First-principles data

rock salt magnesium monoxide, N at the O position neighboring Na at the Mg position (N_O–Na_Mg), charge 0, spin 1, approx. C2v by HSE06 hybrid DFT → total spin population on the Mg atoms 0.05 electrons, total spin population on the N atoms 1.58 electrons, total spin population on the Na atoms 0.02 electrons, total spin population on the O atoms 0.34 electrons